Simulation summary

Calculations on arsenic at the tellurium position (As_Te) in hexagonal In2 Se1 Te1 (space group P-6m2) (25% As doping) with PBEsol+D3(BJ) (remark: doubtful) yield a net spin moment of the cell of 0.006 μB and a largest spin moment on one atom of 0.003 μB.
With BEEF-vdW, we obtain for fluorine at the oxygen position (F_O) (next to 2 Fe and 2 Ti) in triclinic Fe1 O5 Ti2 (space group P-1) (substituted fraction x = 1/20) a net spin moment of the cell of 1.001 μB and a largest spin moment on one atom of 3.568 μB.
With GGA-PBEsol, we obtain for nickel at the silver position (Ni_Ag) (site 2 of 2) in orthorhombic Ag3 P1 Se4 (space group Pmn21) (substituted fraction x = 1/12) a net spin moment of the cell of 1 μB and a largest spin moment on one atom of 0.535 μB.
Calculations on Cr substituting for Ru in B20 RuGe (space group P213) (1 in 16) with GGA-PBEsol yield a net spin moment of the cell of 2 μB and a largest spin moment on one atom of 1.903 μB.
With LDA, we obtain for a neutral vacant iridium site (Va_Ir) in monoclinic Ir1 O4 Rb4 (space group C2/m) (36 atoms per supercell) (remark: doubtful: the moment doesn't fit the electron count, so bands are partly filled on this k-mesh) a net spin moment of the cell of 9.503 μB and a largest spin moment on one atom of 1.174 μB.
Calculations on germanium at the vanadium position (Ge_V) in alpha-Zn3V2O8 (substituted fraction x = 1/4) with TM (remark: doubtful: the moment doesn't fit the electron count, so bands are partly filled on this k-mesh) yield a net spin moment of the cell of 0.877 μB and a largest spin moment on one atom of 0.109 μB.
With MS1, we obtain for iodine at the bromine position (I_Br) (site 1 of 4) in orthorhombic Br3 Mo1 (space group Pmmn) (substituted fraction x = 1/24) a net spin moment of the cell of 0.000 μB and a largest spin moment on one atom of 2.127 μB.
With optB88-vdW, we obtain for a neutral As vacancy (site 4 of 4) in Al2PAs (space group R3m) (48-atom cell) (remark: doubtful: the moment doesn't fit the electron count, so bands are partly filled on this k-mesh) a net spin moment of the cell of 0.867 μB and a largest spin moment on one atom of 0.204 μB.
Calculations on Ir substituting for Mo (site 1 of 2) in beta′-MoO3 (space group P21/c) (1 in 8) with BEEF-vdW (remark: doubtful: the moment doesn't fit the electron count, so bands are partly filled on this k-mesh) yield a net spin moment of the cell of 2.775 μB and a largest spin moment on one atom of 1.145 μB.
With WC, we obtain for selenium at the oxygen position (Se_O) (3-fold site) in rhombohedral Mg1 Ni4 O8 (space group R-3m) (substituted fraction x = 1/16) (remark: not the ground state) a net spin moment of the cell of 3.963 μB and a largest spin moment on one atom of 1.551 μB.
With BEEF-vdW, we obtain for iron at the cobalt position (Fe_Co) in monoclinic Co1 La1 N3 (space group C2/m) (8.33% Fe doping) a net spin moment of the cell of 0.998 μB and a largest spin moment on one atom of 1.109 μB.
With GGA-PBEsol, we obtain for gold at the zinc position (Au_Zn) in tetragonal Mg1 P4 Si2 Zn1 (space group I-4) (substituted fraction x = 1/5) (remark: doubtful: the moment doesn't fit the electron count, so bands are partly filled on this k-mesh) a net spin moment of the cell of 0.886 μB and a largest spin moment on one atom of 0.127 μB.
Calculations on gadolinium at the calcium position (Gd_Ca) in orthorhombic Ca2 O4 Sn1 (space group Pbam) (substituted fraction x = 1/8) with B3LYP (remark: doubtful) yield a net spin moment of the cell of 6.5 μB and a largest spin moment on one atom of 6.834 μB.
With r²SCAN, we obtain for nickel at the tantalum position (Ni_Ta) (site 1 of 2) in 4Hb-TaS2 (space group P63/mmc) (8.33% Ni doping) (remark: doubtful) a net spin moment of the cell of 5.467 μB.
With GGA-PBEsol, we obtain for neutral carbon in an interstitial position (C_i) in trigonal As2 Hf1 Mn1 (space group P-3m1) (32 atoms per supercell) (remark: doubtful) a net spin moment of the cell of 23.86 μB.
Calculations on a neutral boron-on-nitrogen antisite defect (B_N) in cubic B3 N6 Na1 Sr4 (space group Im-3m) (28 atoms per supercell) with GGA-PBEsol yield a net spin moment of the cell of 2 μB and a largest spin moment on one atom of 0.315 μB.
With r²SCAN, we obtain for mercury at the indium position (Hg_In) in double perovskite Ba2InSbO6 (substituted fraction x = 1/4) (remark: doubtful) a net spin moment of the cell of 0.409 μB and a largest spin moment on one atom of 0.062 μB.
Calculations on a neutral vanadium-on-lithium antisite defect (site 5 of 5) in β-Li3VF6 (60 atoms per supercell) with r²SCAN+rVV10 yield a net spin moment of the cell of 16 μB and a largest spin moment on one atom of 2.233 μB.
With r²SCAN+rVV10, we obtain for a neutral vacant oxygen site (Va_O) (site 2 of 3) in monoclinic Cr1 Mn2 O6 Sb1 (space group P21/c) (40 atoms per supercell) (remark: not the ground state) a net spin moment of the cell of 52 μB and a largest spin moment on one atom of 4.346 μB.
With GAM, we obtain for niobium at the germanium position (Nb_Ge) in orthorhombic GeSe (12.5% Nb doping) (remark: doubtful: the moment doesn't fit the electron count, so bands are partly filled on this k-mesh) a net spin moment of the cell of 0.707 μB and a largest spin moment on one atom of 0.512 μB.
Calculations on iron at the tin position (Fe_Sn) in cubic BaSnO3 (substituted fraction x = 1/8) with optPBE-vdW yield a net spin moment of the cell of 1.999 μB and a largest spin moment on one atom of 1.717 μB.
With r²SCAN, we obtain for bismuth at the tin position (Bi_Sn) in tetragonal Cd2 Ge1 P4 Sn1 (space group I-4) (substituted fraction x = 1/4) (remark: doubtful) a net spin moment of the cell of 0.110 μB and a largest spin moment on one atom of 0.012 μB.
With HSE06, we obtain for copper at the tin position (Cu_Sn) in rhombohedral Cl6 Sn1 Zr1 (space group R-3) (substituted fraction x = 1/4) a net spin moment of the cell of 1 μB and a largest spin moment on one atom of 0.665 μB.
With optPBE-vdW, we obtain for manganese at the cadmium position (Mn_Cd) (site 1 of 3) in monoclinic Cd3 Mg2 Te5 (space group Cm) (substituted fraction x = 1/9) a net spin moment of the cell of 5.002 μB and a largest spin moment on one atom of 4.210 μB.
Calculations on gallium at the germanium position (Ga_Ge) in monoclinic Cu1 Ge1 In1 O4 (space group Cc) (substituted fraction x = 1/4) with B3LYP yield a net spin moment of the cell of 1 μB.
With MS0, we obtain for chlorine at the oxygen position (Cl_O) (site 1 of 4) in monoclinic K1 La2 O6 Ta1 (space group C2/m) (substituted fraction x = 1/24) a net spin moment of the cell of 1 μB and a largest spin moment on one atom of 0.091 μB.
Calculations on arsenic at the sulfur position (As_S) in tetragonal Ga2 S2 Te1 (space group I41md) (substituted fraction x = 1/12) with r²SCAN+D3(BJ)-ATM (remark: doubtful) yield a net spin moment of the cell of 0.333 μB and a largest spin moment on one atom of 0.075 μB.
Calculations on a neutral vacant strontium site (Va_Sr) in tetragonal Ga2 O4 Sr1 (space group I-42d) (28 atoms per supercell) with GGA-PBEsol yield a net spin moment of the cell of 2 μB and a largest spin moment on one atom of 0.182 μB.
Calculations on Ag substituting for V in ilmenite-type CuVO3 (space group R-3) (1 in 8) with mBEEF (remark: doubtful: the moment doesn't fit the electron count, so bands are partly filled on this k-mesh) yield a net spin moment of the cell of 1.005 μB and a largest spin moment on one atom of 0.532 μB.
With r²SCAN, we obtain for silicon at the oxygen position (Si_O) in rock-salt SrO (space group Fm-3m) (substituted fraction x = 1/16) a net spin moment of the cell of 1.996 μB and a largest spin moment on one atom of 0.488 μB.
With LDA, we obtain for a neutral gallium-on-silicon antisite defect (Ga_Si) (site 2 of 2) in rhombohedral Cu1 Ga1 O6 Si2 (space group R3) (40 atoms per supercell) (remark: doubtful) a net spin moment of the cell of 0.000 μB and a largest spin moment on one atom of 0.000 μB.
With GGA-PBEsol, we obtain for tellurium at the iodine position (Te_I) in rhombohedral I1 O6 Rb1 Sr2 (space group R-3) (substituted fraction x = 1/4) a net spin moment of the cell of 1 μB and a largest spin moment on one atom of 0.124 μB.